magnesium zinc indium fluoride (MgZnIn$_{2}$F$_{6}$) [Fm$\bar{3}$m] was studied in LAK, where its calculated lowest direct band-gap energy E$_{dir}$ equals 3.037 eV. Within HSE06+D3(BJ), NbSe$_{2}$H [R3m] (on the lattice of NbS2H) is found to have a calculated lowest direct band-gap energy E$_{dir}$ of 2.030 eV. Within PBEsol, sodium lithium yttrium phosphide (NaLi$_{2}$YP$_{2}$) [P$\bar{3}$m1] is found to have a direction-averaged hole mass m$_{h}$ (harmonic mean) of 0.298 m₀, a shear modulus (VRH average) of 46.79 GPa, a polycrystalline Young's modulus (Hill) of 106.0 GPa, an elastic stiffness constant C$_{11}$ of 138.6 GPa and an elastic stiffness constant C$_{12}$ of 26.18 GPa. Within PBEsol, gold tin antimonide (Au$_{4}$SnSb) [P4/mmm] is found to have a min. optical phonon freq. at Γ (imag. as negative) of 21.45 1/cm.